Computed values

Formula; Symmetry; Functional; Magnetic-ion contribution to the states at the poorer edge of the DMFT gap (0 if there is no gap or a wide band sets it) [%]
BiNi4O8; R-3m; r²SCAN+DMFT at 600 K; 0.00